Computed values

With DFT-HSE06, we obtain for Hg3Zn2Te5 (R3m) a computed lowest direct band-gap energy E_dir of 0.456 eV.

Calculations on LiNbFeSn (F-43m) with DFT-r2SCAN yield a computed lowest direct band-gap energy E_dir of 1.438 eV.

Calculations on ordered Tl2Cd0.5Hg0.5SiS4 (P-42m) with SOGGA11-X yield a computed lowest direct band-gap energy E_dir of 3.350 eV and a median of the optical transition energies of 7.389 eV.

With DFT (LDA), we obtain for C4H9PO4S (Pc) a computed lowest direct band-gap energy E_dir of 3.988 eV.

With DFT-PBEsol, we obtain for HgRb2Cs2Sb2 (R-3m) ((0001) plane strained biaxially by +2%) a computed lowest direct band-gap energy E_dir of 0.909 eV.

With DFT-HSE06, we obtain for ordered Ge0.5Sn0.5Se0.75Te0.25 (Amm2) a computed lowest direct band-gap energy E_dir of 0.793 eV and a directionally averaged hole effective mass (harmonic mean) of 0.149 m_0.

With RS-DDH, we obtain for Rb2LiAuH6 (I4/mmm) (+1% uniaxial strain along [100], other dimensions held) a computed lowest direct band-gap energy E_dir of 4.725 eV.

Calculations on 1T-platinum disulfide ((10-10) plane strained biaxially by +3%) with rVV10 yield a computed lowest direct band-gap energy E_dir of 0.592 eV.

With B3PW91, we obtain for Be4CsAs3 (P4/mmm) (uniaxial [001] strain of +3%, laterally clamped) a computed lowest direct band-gap energy E_dir of 1.858 eV.

Calculations on CrO2Cl2 (P21) (at 1.5 GPa) with LC-ωPBE yield a computed lowest direct band-gap energy E_dir of 8.851 eV.

With GW (G0W0@PBEsol), we obtain for Na3ClI2 (Imm2) a computed lowest direct band-gap energy E_dir of 6.039 eV.

With ωB97X, we obtain for SrHOBr (P63mc) (on the lattice of SrHOCl) a computed lowest direct band-gap energy E_dir of 10.66 eV.